{"formula": "ZrBr2", "sg": "R-3", "xc": "RPBE//rev-vdW-DF2", "remark": "not checked against measurements; has imaginary modes; open d shells are described poorly without a U", "enthalpy of formation at 298 K from solid Zr and Br2 gas at 1 bar (harmonic approximation) [eV atom⁻¹]": -1.184}
{"formula": "ScI3", "sg": "R-3", "xc": "optB88-vdW//rev-vdW-DF2", "remark": "not checked against measurements", "enthalpy of formation at 298 K from solid Sc and I2 gas at 1 bar (harmonic approximation) [eV atom⁻¹]": -1.648}
{"formula": "Pd9Si2", "sg": "Pnma", "xc": "RPBE//rev-vdW-DF2", "remark": "counts from a falsely ferromagnetic state of an element", "ΔfH at T = 298 K within the harmonic approximation [eV atom⁻¹]": -0.443}
{"formula": "cubic Ni4N", "xc": "rev-vdW-DF2", "remark": "not checked against measurements", "enthalpy of formation at 298 K from solid Ni and N2 gas at 1 bar (harmonic approximation) [eV atom⁻¹]": 0.056}
{"formula": "CdCl2-type NiCl2", "sg": "R-3m", "xc": "optB88-vdW//rev-vdW-DF2", "remark": "not checked against measurements; open d shells are described poorly without a U", "enthalpy of formation at 298 K from solid Ni and Cl2 gas at 1 bar (harmonic approximation) [eV atom⁻¹]": -0.849}
{"formula": "Mo3Al8", "sg": "C2/m", "xc": "optB88-vdW//rev-vdW-DF2", "ΔfH at T = 298 K within the harmonic approximation [eV atom⁻¹]": -0.325}
{"formula": "VAl10", "sg": "Fd-3m", "xc": "RPBE//rev-vdW-DF2", "ΔfH at T = 298 K within the harmonic approximation [eV atom⁻¹]": -0.091}
{"formula": "Mo5Al22", "sg": "Fdd2", "xc": "RPBE//rev-vdW-DF2", "ΔfH at T = 298 K within the harmonic approximation [eV atom⁻¹]": -0.244}
{"formula": "V8C7", "sg": "P4332", "xc": "RPBE//rev-vdW-DF2", "remark": "not checked against measurements", "ΔfH at T = 298 K within the harmonic approximation [eV atom⁻¹]": -0.547}
{"formula": "C36 TaZn2", "xc": "rev-vdW-DF2", "remark": "not checked against measurements", "ΔfH at T = 298 K within the harmonic approximation [eV atom⁻¹]": -0.086}
{"formula": "Hf2Zn", "sg": "I4/mmm", "xc": "optB88-vdW//rev-vdW-DF2", "remark": "not checked against measurements", "ΔfH at T = 298 K within the harmonic approximation [eV atom⁻¹]": -0.175}
{"formula": "PdP3", "sg": "Im-3", "xc": "RPBE//rev-vdW-DF2", "remark": "not checked against measurements; counts from a falsely ferromagnetic state of an element", "ΔHf(298 K) from Pd(s) and P(s, black), harmonic approximation [eV atom⁻¹]": -0.282}